First-principles data

According to LAK, the (100) surface of K2HOBr in P21/m (19.0 Å film) has an E_vac − E_CBM of 0.91 eV. According to DFT (PBEsol), the (100) facet of ordered Mg0.2Cd0.8Se in #82 (9.6 Å thick) has an E_vac − E_CBM of 4.71 eV. At the DFT-LDA level, the (010) facet of ordered In0.5Ga1.5NAs in #8 (7.2 Å thick) shows an E_vac − E_CBM of 4.56 eV. According to HSE06 hybrid DFT, a neutral Y vacancy (V_Y) in a sheet of YHSe2 (supercell of 32 atoms) (remark: doubtful) has an E_vac − E_CBM of 4.89 eV.